Calculated properties

compound & symmetry & case & theory & remark & result & measured \\
\hline
H6O2ICl & R3m, #160 & (0001) in-plane biaxial strain of -2% & rVV10 & - & elastic strain energy 0.966 meV atom⁻¹; mean biaxial stress (tension positive) -0.545 GPa & - \\
Nb-W compound Nb2W5 & R-3m, #166 & - & HSE06 & doubtful: it includes the strain energy of another functional's geometry & formation energy -0.07 eV atom⁻¹ & - \\
Fe-Co-Ni compound FeCoNi2 & P4/mmm, #123 & (001) in-plane biaxial strain of +1% & r²SCAN & - & DOS near EF (about ±0.2 eV) 0.612 states/eV per atom; mean Fermi velocity ⟨vF⟩ 3.905 10⁵ m/s; spin polarisation near the Fermi level -54.45 %; maximum site-projected spin moment 3.061 Bohr magnetons; elastic strain energy 2.216 meV atom⁻¹; mean biaxial stress (tension positive) 2.926 GPa & - \\
GeC2N2S2 & P-1 & - & DD-r²SCANH+SOC & - & calculated E_gap 3.60 eV & - \\
AgAlSO5 & C2/c, #15 & - & r²SCAN-L & - & conduction-band effective mass 0.46 mₑ & - \\
mercury oxide HgO & I4/m, #87 & same cell size and shape as CdO & PBEsol & - & calculated E_gap 0.62 eV & unstrained HgO (montroydite, Pnma): band gap 1.9 eV \\
scandium indium nitride Sc4In3N7 & R3m, #160 & - & PBEsol & - & static k value 44.3 & - \\
niobium osmium phosphide NbOsP & F-43m, #216 & - & GAM & - & formation energy 0.03 eV atom⁻¹ & - \\